Simulation summary

ArCrI3 [P63/mmc] by PBE -> maximum on-site magnetic moment 2.86 μ_B, Js 0.00 T, energy advantage of parallel spin alignment over the best alternative arrangement -44 meV per magnetic atom
orthorhombic K2AgP [Cmcm] by HSE06 -> calculated minimum direct band gap 1.94 eV, mass per unit volume 3.14 g/cm^3, energy relative to the most stable decomposition products -39 meV per atom
orthorhombic Ag5BiSe4 [Cmc2_1] by r²SCAN+D4 -> magnetic moment 0.00 μB per atom
monoclinic Bi4O5Se [C2/c] by r²SCAN+rVV10 -> V/N 17.5 A^3/atom
tetragonal K3V(O2)4 [I-42m] by DD-r²SCANH -> DD-r2SCANH minimum direct gap minus fundamental gap 0.18 eV
Ca2MgSb2 [Cmc21], no spin by r2SCAN -> ΔHf -1.07 eV atom⁻¹
V2O3F [C2/m] by r²SCAN+U -> magnetic moment 0.50 μB per atom
Ag12Te5S2 [P-3m1] by PBE -> V/N 23.4 A^3/atom